Simulation summary

| compound | system | method | remark | energy relative to the polar Pca21 film [meV per formula unit] |
|---|---|---|---|---|
| antipolar orthorhombic (Pbca) ZrO2 with uncompensated vacancies on 3.12% of the O sites | clamped to the polar phase's (111) plane at -2% biaxial strain, in its own lowest orientation, Zr32O62 cell | DFT (r2SCAN) | not checked against measurements | -20.9 |
| Al-doped monoclinic HfO<sub>2</sub> (P21/c) with Al on 12.5% of cation sites and charge-compensating vacancies on 3.12% of O sites | -2% biaxial strain relative to the polar phase's (001) plane, lowest-energy orientation for this phase, one Hf<sub>28</sub>Al<sub>4</sub>O<sub>62</sub> SQS cell | DFT (r2SCAN) | not checked against measurements; a more distorted form of the stress-free polar phase is lower | -73.7 |
| strontium-doped tetragonal Hf<sub>0.5</sub>Zr<sub>0.5</sub>O<sub>2</sub> (space group P42/nmc) with Sr on 6.25% of its cation sites and compensating vacancies on 3.12% of its O sites | 0% biaxial strain relative to the polar phase's (111) plane, lowest-energy orientation for this phase, one Hf<sub>15</sub>Zr<sub>15</sub>Sr<sub>2</sub>O<sub>62</sub> SQS cell | DFT (LDA) | the same calculation in r2SCAN+rVV10 missed its lab check; the tetragonal cell is distorted, and is tetragonal only on average | -26.9 |
| antipolar orthorhombic Pbca HfO<sub>2</sub> with an erbium cation fraction of 6.25% and a compensating oxygen-vacancy concentration of 1.56% of O sites | -2% biaxial strain relative to the polar phase's (001) plane, lowest-energy orientation for this phase, one Hf<sub>30</sub>Er<sub>2</sub>O<sub>63</sub> SQS cell | DFT-PBEsol | not checked against measurements | -38.1 |
| (La, Nb) co-doped monoclinic HfO<sub>2</sub> (P21/c) with 6.25% La and 6.25% Nb on the cation sites | 0% biaxial strain relative to the polar phase's (001) plane, lowest-energy orientation for this phase, one Hf<sub>28</sub>La<sub>2</sub>Nb<sub>2</sub>O<sub>64</sub> SQS cell | r2SCAN+rVV10 | not checked against measurements | -17.7 |
| Y-substituted polar orthorhombic HfO<sub>2</sub> with Y on 6.25% of cation sites and 1.56% of the O sites vacant to compensate it | -3% biaxial strain relative to the polar phase's (001) plane, lowest-energy orientation for this phase, one Hf<sub>30</sub>Y<sub>2</sub>O<sub>63</sub> SQS cell | HSE06 on r2SCAN+rVV10 geometries | not checked against measurements | -71.5 |
| antipolar orthorhombic (Pbca) ZrO2 with Al on 12.5% of the cation sites and compensating vacancies on 3.12% of the O sites | clamped to the polar phase's (001) plane at -2% biaxial strain, in its own lowest orientation, one quasi-random Zr28Al4O62 cell | DFT (r2SCAN) | not checked against measurements; the polar phase is strongly distorted | 24.2 |
| tetragonal-phase Hf<sub>0.5</sub>Zr<sub>0.5</sub>O<sub>2</sub> (P42/nmc) with substitutional nitrogen on 3.12% of the anion sublattice and 1.56% of oxygen sites left empty as compensating vacancies | +2% biaxial strain relative to the polar phase's (111) plane, lowest-energy orientation for this phase, one Hf<sub>16</sub>Zr<sub>16</sub>O<sub>61</sub>N<sub>2</sub> SQS cell | DFT (LDA) | the same calculation in r2SCAN+rVV10 missed its lab check; the tetragonal cell is distorted, and is tetragonal only on average | 2.1 |
| Ba-doped monoclinic Hf<sub>0.5</sub>Zr<sub>0.5</sub>O<sub>2</sub> (P21/c) with Ba on 6.25% of cation sites and charge-compensating vacancies on 3.12% of O sites | +2% biaxial strain relative to the polar phase's (111) plane, lowest-energy orientation for this phase, one Hf<sub>15</sub>Zr<sub>15</sub>Ba<sub>2</sub>O<sub>62</sub> SQS cell | HSE06 on r2SCAN+rVV10 geometries | not checked against measurements; the polar phase is strongly distorted | -0.9 |
| gallium-doped tetragonal Hf<sub>0.5</sub>Zr<sub>0.5</sub>O<sub>2</sub> (space group P42/nmc) with Ga on 12.5% of its cation sites and compensating vacancies on 3.12% of its O sites | +2% biaxial strain relative to the polar phase's (001) plane, lowest-energy orientation for this phase, one Hf<sub>14</sub>Zr<sub>14</sub>Ga<sub>4</sub>O<sub>62</sub> SQS cell | DFT (LDA) | the same calculation in r2SCAN+rVV10 missed its lab check; the polar phase is strongly distorted; the tetragonal cell is distorted, and is tetragonal only on average | -17.6 |
| polar o-phase of Hf<sub>0.5</sub>Zr<sub>0.5</sub>O<sub>2</sub> (Pca2₁) | -1% biaxial strain relative to the polar phase's (101) plane, lowest-energy orientation for this phase, one Hf<sub>16</sub>Zr<sub>16</sub>O<sub>64</sub> SQS cell | DFT (r2SCAN) | not checked against measurements | 0.0 |
| antipolar orthorhombic Pbca ZrO<sub>2</sub> with a zinc cation fraction of 3.12% and a compensating oxygen-vacancy concentration of 1.56% of O sites | 0% biaxial strain relative to the polar phase's (111) plane, lowest-energy orientation for this phase, one Zr<sub>31</sub>ZnO<sub>63</sub> SQS cell | DFT-PBEsol | not checked against measurements | -5.2 |
| antipolar orthorhombic (Pbca) ZrO2 with Y on 12.5% of the cation sites and compensating vacancies on 3.12% of the O sites | clamped to the polar phase's (001) plane at +2% biaxial strain, in its own lowest orientation, one quasi-random Zr28Y4O62 cell | HSE06 on r2SCAN+rVV10 geometries | not checked against measurements; a more distorted form of the stress-free polar phase is lower | -23.0 |
| antipolar orthorhombic Pbca ZrO<sub>2</sub> with an erbium cation fraction of 6.25% and a compensating oxygen-vacancy concentration of 1.56% of O sites | 0% biaxial strain relative to the polar phase's (001) plane, lowest-energy orientation for this phase, one Zr<sub>30</sub>Er<sub>2</sub>O<sub>63</sub> SQS cell | DFT-PBEsol | not checked against measurements | -5.5 |
| tetragonal Hf<sub>0.5</sub>Zr<sub>0.5</sub>O<sub>2</sub> in P42/nmc with non-compensating O vacancies at 1.56% of the O sites | -2% biaxial strain relative to the polar phase's (111) plane, lowest-energy orientation for this phase, one Hf<sub>16</sub>Zr<sub>16</sub>O<sub>63</sub> SQS cell | HSE06 on r2SCAN+rVV10 geometries | the same calculation in r2SCAN+rVV10 missed its lab check; the tetragonal cell is distorted, and is tetragonal only on average | 12.3 |
| N-doped antipolar Pbca ZrO<sub>2</sub> (3.12% of anion sites) with charge-compensating vacancies on 1.56% of the O sites | lattice-matched to the (001) plane of the polar phase at +2% biaxial strain, in its own lowest-energy orientation, Zr<sub>32</sub>O<sub>61</sub>N<sub>2</sub> supercell | DFT (LDA) | not checked against measurements | -22.4 |
| polar orthorhombic (Pca21) Hf0.5Zr0.5O2 with Zn on 3.12% of the cation sites and compensating vacancies on 1.56% of the O sites | clamped to the polar phase's (001) plane at -2% biaxial strain, in its own lowest orientation, one quasi-random Zr16Hf15ZnO63 cell | DFT (LDA) | not checked against measurements | -25.1 |
| antipolar orthorhombic (Pbca) Hf0.5Zr0.5O2 with Gd on 6.25% of the cation sites and compensating vacancies on 1.56% of the O sites | clamped to the polar phase's (001) plane at +2% biaxial strain, in its own lowest orientation, one quasi-random Hf15Zr15Gd2O63 cell | HSE06 on r2SCAN+rVV10 geometries | not checked against measurements | -10.2 |
| Ga-substituted polar orthorhombic ZrO<sub>2</sub> with Ga on 6.25% of cation sites and 1.56% of the O sites vacant to compensate it | +3% biaxial strain relative to the polar phase's (001) plane, lowest-energy orientation for this phase, one Zr<sub>30</sub>Ga<sub>2</sub>O<sub>63</sub> SQS cell | HSE06 on r2SCAN+rVV10 geometries | not checked against measurements; the polar phase is strongly distorted | -19.7 |
| monoclinic (P21/c) ZrO2 with La on 6.25% of the cation sites and compensating vacancies on 1.56% of the O sites | clamped to the polar phase's (001) plane at +1% biaxial strain, in its own lowest orientation, one quasi-random Zr30La2O63 cell | DFT (r2SCAN) | not checked against measurements | -20.9 |
| orthorhombic antipolar HfO<sub>2</sub> (space group No. 61, Pbca) containing lanthanum on 6.25% and tantalum on 6.25% of its cation sites | +2% biaxial strain relative to the polar phase's (001) plane, lowest-energy orientation for this phase, one Hf<sub>28</sub>La<sub>2</sub>Ta<sub>2</sub>O<sub>64</sub> SQS cell | DFT (r2SCAN) | not checked against measurements | -11.9 |
| non-polar orthorhombic (Pbcn) HfO2 with Be on 3.12% of the cation sites and compensating vacancies on 1.56% of the O sites | clamped to the polar phase's (111) plane at +2% biaxial strain, in its own lowest orientation, one quasi-random Hf31BeO63 cell | DFT (r2SCAN) | not checked against measurements | 16.8 |
| antipolar orthorhombic (Pbca) HfO2 with Lu on 6.25% of the cation sites and compensating vacancies on 1.56% of the O sites | clamped to the polar phase's (001) plane at -2% biaxial strain, in its own lowest orientation, one quasi-random Hf30Lu2O63 cell | HSE06 on r2SCAN+rVV10 geometries | not checked against measurements | -51.8 |
| antipolar orthorhombic (Pbca) Hf0.5Zr0.5O2 with Er on 6.25% of the cation sites and compensating vacancies on 1.56% of the O sites | clamped to the polar phase's (111) plane at 0% biaxial strain, in its own lowest orientation, one quasi-random Hf15Zr15Er2O63 cell | DFT (r2SCAN) | not checked against measurements | -9.7 |